r2SCAN with HSE06 band edges gives As on Al's site in α-Al2O3 (R-3c) (in the growth that favours it most) a formation energy with Fermi level at valence band top (charge -4) of 31.39 eV. DD-RSH-CAM predicts that Al_Zn in trigonal SrZn₂As₂ (P-3m1, trigonal) has a transition level above valence band (+1/0) of 1.32 eV and a transition level below conduction band (+1/0) of 0.00 eV. hybrid DFT (HSE06) gives the (001) surface plane of triclinic C₃₀H₂₈Co₂N₆O₁₀ (P-1, triclinic) (N termination above 2 H, from the bulk band edges) an ionization energy of 6.72 eV. DFT (r2SCAN) predicts that the (001) surface of MgGa2O4 (P4122) (ending in half a plane of Ga over MgGaO4) has a theoretical gap at face of 3.51 eV. r2SCAN+rVV10 with HSE06 band edges gives N_Se in orthorhombic Y₂TeSe₂ (Immm, orthorhombic) (remark: further charges may be stable) a zero phonon line (electron capture at charge 0) of 1.78 eV, a relaxation energy (electron capture at charge 0) of 0.39 eV, a mean phonon energy (electron capture at charge 0) of 20 meV, a lower bound on the Huang Rhys factor (electron capture at charge 0) of 19.6, a classical barrier to nonradiative capture (electron capture at charge 0) of 1.26 eV and an emission peak if radiative (electron capture at charge 0) of 1.40 eV. hybrid DFT (HSE06) predicts that trigonal Li₂AmBr₆ (P-31m, trigonal) has a theoretical layer band gap of 1.29 eV. r2SCAN+rVV10 gives the (111) surface plane of antifluorite sodium telluride (Na termination above Te) a surface energy of 0.27 J/m2. DFT (r2SCAN) predicts that the (110) surface plane of perovskite-type ScRh₃B (ScRhB termination above 2 Rh) has a work function of 3.86 eV.